First-principles data

Crystal & Space group & Theory & Result \\
\hline
trigonal SrNpVO$_{6}$ (strontium neptunium vanadium oxide) & P312, #149 & r2SCAN+U & mean Bader charge (Sr) 1.71 e; mean Bader charge (Np) 2.79 e; mean Bader charge (V) 2.21 e; mean Bader charge (O) -1.12 e \\
rhombohedral Rb-Zn-Bi compound Rb$_{4}$ZnBi$_{2}$ & R$\bar{3}$m, #166 & r2SCAN+rVV10 & mean Bader charge (Rb) 0.72 e; mean Bader charge (Zn) -0.15 e; mean Bader charge (Bi) -1.37 e \\
orthorhombic YAgO$_{2}$ (yttrium silver oxide) & Pnma, #62 & DFT (r2SCAN) & mean Bader charge (Ag) 0.47 e; mean Bader charge (Y) 2.22 e; mean Bader charge (O) -1.34 e \\
tetragonal Nb$_{4}$S$_{9}$Br$_{8}$ & I4mm, #107 & r2SCAN+rVV10 & mean Bader charge (Nb) 1.93 e; mean Bader charge (S) -0.45 e; mean Bader charge (Br) -0.46 e \\
Ca6HfO8 & Fm-3m & DFT (r2SCAN) & mean Bader charge (Ca) 1.55 e; mean Bader charge (Hf) 2.60 e; mean Bader charge (O) -1.48 e \\
trigonal LiCoS$_{2}$ (lithium cobalt sulfide) & P$\bar{3}$m1, #164 & DFT (r2SCAN) & mean Bader charge (Li) 0.89 e; mean Bader charge (Co) 0.81 e; mean Bader charge (S) -0.85 e \\
monoclinic LaMgSi (lanthanum magnesium silicide) & C2/m, #12 & DFT (r2SCAN) & mean Bader charge (La) 1.23 e; mean Bader charge (Mg) 0.95 e; mean Bader charge (Si) -2.18 e \\
triclinic C$_{7}$H$_{3}$O$_{2}$N$_{2}$Cl & P$\bar{1}$, #2 & r2SCAN+rVV10 & mean Bader charge (C) 0.22 e; mean Bader charge (H) 0.15 e; mean Bader charge (O) -0.46 e; mean Bader charge (N) -0.43 e; mean Bader charge (Cl) -0.16 e \\
tetragonal Ba$_{3}$GaO$_{4}$F & I4/mcm, #140 & DFT (r2SCAN) & mean Bader charge (Ba) 1.57 e; mean Bader charge (Ga) 1.79 e; mean Bader charge (O) -1.41 e; mean Bader charge (F) -0.86 e \\
orthorhombic LiYb$_{2}$InGe$_{2}$ (lithium ytterbium indium germanide) & Pnma, #62 & DFT (r2SCAN) & mean Bader charge (Li) 0.85 e; mean Bader charge (Yb) 1.31 e; mean Bader charge (In) -0.13 e; mean Bader charge (Ge) -1.66 e \\
rhombohedral Sc-Zr-Al compound Sc$_{4}$ZrAl$_{2}$ & R$\bar{3}$m, #166 & DFT (r2SCAN) & mean Bader charge (Sc) 1.07 e; mean Bader charge (Zr) 0.26 e; mean Bader charge (Al) -2.27 e \\
NaAuS4O14 & P21/c & DFT (r2SCAN) & mean Bader charge (Na) 0.92 e; mean Bader charge (Au) 1.33 e; mean Bader charge (S) 3.95 e; mean Bader charge (O) -1.29 e \\
C14H26N2O10 & P1 & r2SCAN+rVV10 & mean Bader charge (C) 0.67 e; mean Bader charge (H) 0.20 e; mean Bader charge (O) -1.25 e; mean Bader charge (N) -1.11 e \\
monoclinic Sr$_{6}$RhAu$_{2}$N (strontium rhodium gold nitride) & P2$_{1}$/c, #14 & DFT (r2SCAN) & mean Bader charge (Sr) 1.27 e; mean Bader charge (Rh) -2.07 e; mean Bader charge (Au) -1.75 e; mean Bader charge (N) -2.03 e \\
triclinic NiCo$_{3}$F$_{8}$ (nickel cobalt fluoride) & P1, #1 & r2SCAN+U & mean Bader charge (Ni) 1.51 e; mean Bader charge (Co) 1.56 e; mean Bader charge (F) -0.77 e \\
La6Ti2O5S8 & P21/m & DFT (r2SCAN) & mean Bader charge (La) 2.00 e; mean Bader charge (Ti) 2.18 e; mean Bader charge (O) -1.28 e; mean Bader charge (S) -1.24 e \\
rhombohedral Sc-Co-Ni-Ga compound ScCoNi$_{2}$Ga$_{4}$ & R$\bar{3}$m, #166 & DFT (r2SCAN) & mean Bader charge (Sc) 1.54 e; mean Bader charge (Co) -0.23 e; mean Bader charge (Ni) -0.52 e; mean Bader charge (Ga) -0.07 e \\
tetragonal Li$_{2}$MgHfO$_{4}$ (lithium magnesium hafnium oxide) & I$\bar{4}$m2, #119 & DFT (r2SCAN) & mean Bader charge (Li) 0.90 e; mean Bader charge (Mg) 1.75 e; mean Bader charge (Hf) 2.66 e; mean Bader charge (O) -1.55 e \\
triclinic MgV$_{2}$O$_{4}$ (magnesium vanadium oxide) & P$\bar{1}$, #2 & r2SCAN+U & mean Bader charge (Mg) 1.76 e; mean Bader charge (V) 1.91 e; mean Bader charge (O) -1.39 e \\
hexagonal HfTa$_{2}$B$_{6}$ (hafnium tantalum boride) & P6/mmm, #191 & DFT (r2SCAN) & mean Bader charge (Hf) 1.69 e; mean Bader charge (Ta) 1.51 e; mean Bader charge (B) -0.78 e \\
K2BaRuO4 & I-4m2 & DFT (r2SCAN) & mean Bader charge (K) 0.82 e; mean Bader charge (Ba) 1.58 e; mean Bader charge (Ru) 1.44 e; mean Bader charge (O) -1.17 e \\
orthorhombic Sr$_{2}$Ca$_{5}$Sn$_{3}$N$_{2}$ (strontium calcium tin nitride) & Cmmm, #65 & DFT (r2SCAN) & mean Bader charge (Sr) 1.32 e; mean Bader charge (Ca) 1.35 e; mean Bader charge (Sn) -1.77 e; mean Bader charge (N) -2.04 e \\
tetragonal Si$_{2}$BP & I$\bar{4}$2d, #122 & DFT (r2SCAN) & mean Bader charge (Si) 2.00 e; mean Bader charge (B) -2.20 e; mean Bader charge (P) -1.81 e \\
chalcopyrite magnesium silicon phosphide & I$\bar{4}$2d, #122 & DFT (r2SCAN) & mean Bader charge (Mg) 1.62 e; mean Bader charge (Si) 2.14 e; mean Bader charge (P) -1.88 e \\
trigonal Sr$_{3}$Cu$_{2}$RuO$_{9}$ (strontium copper ruthenium oxide) & P$\bar{3}$m1, #164 & r2SCAN+U & mean Bader charge (Sr) 1.64 e; mean Bader charge (Cu) 1.43 e; mean Bader charge (Ru) 2.21 e; mean Bader charge (O) -1.11 e \\
tetragonal La-Y-Al compound LaY$_{4}$Al & P4/mmm, #123 & DFT (r2SCAN) & mean Bader charge (La) -0.20 e; mean Bader charge (Y) 0.50 e; mean Bader charge (Al) -1.80 e \\
hexagonal ThRu$_{3}$Si$_{2}$ (thorium ruthenium silicide) & P6/mmm, #191 & DFT (r2SCAN) & mean Bader charge (Th) 1.85 e; mean Bader charge (Ru) -0.88 e; mean Bader charge (Si) 0.39 e \\
HfRuPdGa & I-4m2 & DFT (r2SCAN) & mean Bader charge (Hf) 1.68 e; mean Bader charge (Ru) -0.99 e; mean Bader charge (Pd) -0.89 e; mean Bader charge (Ga) 0.20 e \\
tetragonal Sc$_{3}$Ga$_{2}$Ge$_{3}$ (scandium gallium germanide) & I4cm, #108 & DFT (r2SCAN) & mean Bader charge (Sc) 1.49 e; mean Bader charge (Ga) -0.42 e; mean Bader charge (Ge) -1.21 e \\
monoclinic Zr-Co-Rh compound Zr$_{4}$Co$_{3}$Rh & Pm, #6 & DFT (r2SCAN) & mean Bader charge (Zr) 1.40 e; mean Bader charge (Co) -1.30 e; mean Bader charge (Rh) -1.70 e \\
cubic Ga$_{4}$BiAs$_{3}$ (gallium bismuth arsenide) & P$\bar{4}$3m, #215 & r2SCAN+rVV10 & mean Bader charge (Ga) 0.64 e; mean Bader charge (Bi) -0.35 e; mean Bader charge (As) -0.73 e \\
NiAs-type CuSn & P63/mmc & DFT (r2SCAN) & mean Bader charge (Cu) -0.28 e; mean Bader charge (Sn) 0.28 e \\